1. tetragonal ZnAg$_3$Zr$_4$Bi$_4$ in I4mm, no. 107: r²SCAN+SOC mean atomic volume 23.8 Å³/atom
2. rhombohedral Zr$_2$RuAl$_3$ in R-3m, no. 166: LAK density of states within about 0.2 eV of the Fermi energy 0.766 states/eV per atom
3. trigonal In$_2$Ga$_2$S$_3$Se in P3m1, no. 156, at 3 gigapascals: r²SCAN+D3(BJ) mean atomic volume 22.9 Å³/atom
4. orthorhombic BaSi$_6$N$_8$O in Imm2, no. 44, at 6 gigapascals: DFT (PBEsol) lowest zone-center optical phonon frequency (negative if imaginary) 61.89 cm-1, average ε$_∞$ 4.300, n$_{avg}$ (long-wavelength limit, mean over directions) 2.074
5. NiSnF6 in R-3: MACE-MPA-0 (machine-learned potential) lowest zone-center optical phonon frequency (negative if imaginary) 119.2 cm-1
6. rhombohedral Hg$_2$Zn$_3$S$_4$Se in R3m, no. 160: DFT (r2SCAN) formation energy per atom -0.64 eV atom⁻¹
7. orthorhombic Na$_2$HgCl$_4$ in Cmmm, no. 65: BEEF-vdW electron effective mass m* 0.56 m_0
8. orthorhombic AgInSb$_2$ in Pmm2, no. 25: DFT (r2SCAN) mean atomic volume 24.5 Å³/atom